Calculated properties

Within detailed balance with unit sticking on r²SCAN+rVV10//rev-vdW-DF2, CH₃CHCHC(CH₃)O adsorbate on Al/Cu-terminated η2-CuAl(001) slab (axes b < c < a) (remark: the same calculation in rev-vdW-DF2 missed its lab check on binding energies) is found to have a log10(kd/s⁻¹) for desorption at 200 °C of -12.3, a log10(kd/s⁻¹) for desorption at 300 °C of -6.8 and a log10(kd/s⁻¹) for desorption at 400 °C of -3.0.
SiH3N(C(CH3)(NCH(CH3)2))(CH(CH3)2) adsorbed on Ni/Si-terminated NiSi(010) (axes b < a < c) was studied in detailed balance with unit sticking on rev-vdW-DF2 (remark: this method missed its lab check on binding energies; a lower, chelated state may have been missed), where its log10(kd/s⁻¹) for desorption at 200 °C equals -3.4, its log10(kd/s⁻¹) for desorption at 300 °C equals 0.9 and its log10(kd/s⁻¹) for desorption at 400 °C equals 3.8.
Al(EtCp) adsorbed on Al-terminated Ni2Al3(10-11) was studied in detailed balance with unit sticking on rev-vdW-DF2 (remark: this method missed its lab check on binding energies), where its log10(kd/s⁻¹) for desorption at 200 °C equals -1.9, its log10(kd/s⁻¹) for desorption at 300 °C equals 1.4 and its log10(kd/s⁻¹) for desorption at 400 °C equals 3.7.
Within detailed balance with unit sticking on r²SCAN+rVV10//rev-vdW-DF2, Ir(cod)Cp adsorbed on Ir(211) (cod: 1,5-cyclooctadiene) (remark: the same calculation in rev-vdW-DF2 missed its lab check on binding energies; an adsorbate's ring lies on the surface, and has nearly left its metal) is found to have a log10(kd/s⁻¹) for desorption at 200 °C of -29.4, a log10(kd/s⁻¹) for desorption at 300 °C of -20.9 and a log10(kd/s⁻¹) for desorption at 400 °C of -15.0.
Within detailed balance with unit sticking on rev-vdW-DF2, SiH₃Br adsorbed on the ScSi (010) face terminated by scandium and silicon (c axis shortest, b axis longest) (remark: this method missed its lab check on binding energies; some starts fell apart, so it may be short-lived) is found to have a log10(kd/s⁻¹) for desorption at 200 °C of -2.0, a log10(kd/s⁻¹) for desorption at 300 °C of 1.1 and a log10(kd/s⁻¹) for desorption at 400 °C of 3.3.
MoO₂Br₂ on Si-terminated Mo₅Si₃(110) was studied in detailed balance with unit sticking on RPBE//rev-vdW-DF2 (remark: the same calculation in rev-vdW-DF2 missed its lab check on binding energies), where its log10(kd/s⁻¹) for desorption at 200 °C equals 9.7, its log10(kd/s⁻¹) for desorption at 300 °C equals 11.3 and its log10(kd/s⁻¹) for desorption at 400 °C equals 12.4.
Within detailed balance with unit sticking on r²SCAN+rVV10//rev-vdW-DF2, Al(N(CH₃)₂)2Br adsorbed on the aluminum-terminated (110) face of D0₂₃-type ZrAl₃ (remark: the same calculation in rev-vdW-DF2 missed its lab check on binding energies) is found to have a log10(kd/s⁻¹) for desorption at 200 °C of -13.5, a log10(kd/s⁻¹) for desorption at 300 °C of -7.7 and a log10(kd/s⁻¹) for desorption at 400 °C of -3.6.
the AlCl adsorbate on the Al/Ru-terminated RuAl(110) facet was studied in detailed balance with unit sticking on r²SCAN+rVV10//rev-vdW-DF2 (remark: the same calculation in rev-vdW-DF2 missed its lab check on binding energies; the slab's lower magnetic state isn't used), where its log10(kd/s⁻¹) for desorption at 200 °C equals -21.1, its log10(kd/s⁻¹) for desorption at 300 °C equals -14.7 and its log10(kd/s⁻¹) for desorption at 400 °C equals -10.2.
Within detailed balance with unit sticking on rev-vdW-DF2, SiF2I2 adsorbed on Si-terminated ZrSi2(021) (axes c < a < b) (remark: this method missed its lab check on binding energies; some starts fell apart, so it may be short-lived) is found to have a log10(kd/s⁻¹) for desorption at 200 °C of 11.0, a log10(kd/s⁻¹) for desorption at 300 °C of 11.9 and a log10(kd/s⁻¹) for desorption at 400 °C of 12.5.
CH₃N(CH₃)CH₂C(CH₃)O on Al-terminated NiAl(100) was studied in detailed balance with unit sticking on rev-vdW-DF2 (remark: this method missed its lab check on binding energies), where its log10(kd/s⁻¹) for desorption at 200 °C equals -14.8, its log10(kd/s⁻¹) for desorption at 300 °C equals -8.6 and its log10(kd/s⁻¹) for desorption at 400 °C equals -4.4.
Hhfac adsorbed on Al/Cu-terminated θ-CuAl2(101) (Hhfac: hexafluoroacetylacetone (enol)) was studied in detailed balance with unit sticking on r²SCAN+rVV10//rev-vdW-DF2 (remark: the same calculation in rev-vdW-DF2 missed its lab check on binding energies), where its log10(kd/s⁻¹) for desorption at 200 °C equals -5.6, its log10(kd/s⁻¹) for desorption at 300 °C equals -1.4 and its log10(kd/s⁻¹) for desorption at 400 °C equals 1.4.
MoO2(acac)2 adsorbed on Mo(111) (acac: acetylacetonate) was studied in detailed balance with unit sticking on rev-vdW-DF2 (remark: this method missed its lab check on binding energies; some starts fell apart, so it may be short-lived), where its log10(kd/s⁻¹) for desorption at 200 °C equals -52.7, its log10(kd/s⁻¹) for desorption at 300 °C equals -39.5 and its log10(kd/s⁻¹) for desorption at 400 °C equals -30.3.
Within detailed balance with unit sticking on RPBE//rev-vdW-DF2, SiBr2 adsorbed on Mo/Si-terminated tetragonal MoSi2(110) (remark: the same calculation in rev-vdW-DF2 missed its lab check on binding energies; some starts fell apart, so it may be short-lived) is found to have a log10(kd/s⁻¹) for desorption at 200 °C of -2.9, a log10(kd/s⁻¹) for desorption at 300 °C of 0.6 and a log10(kd/s⁻¹) for desorption at 400 °C of 3.0.
Within detailed balance with unit sticking on optB88-vdW//rev-vdW-DF2, HF adsorbed on Co/Si-terminated CoSi2(110) (remark: the same calculation in rev-vdW-DF2 missed its lab check on binding energies) is found to have a log10(kd/s⁻¹) for desorption at 200 °C of 11.6, a log10(kd/s⁻¹) for desorption at 300 °C of 11.9 and a log10(kd/s⁻¹) for desorption at 400 °C of 12.1.
C₂H₂_ads on rhodium (100) was studied in detailed balance with unit sticking on RPBE//rev-vdW-DF2 (remark: the same calculation in rev-vdW-DF2 missed its lab check on binding energies), where its log10(kd/s⁻¹) for desorption at 200 °C equals -9.9, its log10(kd/s⁻¹) for desorption at 300 °C equals -5.3 and its log10(kd/s⁻¹) for desorption at 400 °C equals -2.0.
SiI3OCH3 adsorbed on Si-terminated HfSi(210) (axes b < c < a) was studied in detailed balance with unit sticking on optB88-vdW//rev-vdW-DF2 (remark: the same calculation in rev-vdW-DF2 missed its lab check on binding energies; an adsorbate has partly split; some starts fell apart, so it may be short-lived), where its log10(kd/s⁻¹) for desorption at 200 °C equals -12.5, its log10(kd/s⁻¹) for desorption at 300 °C equals -7.4 and its log10(kd/s⁻¹) for desorption at 400 °C equals -3.9.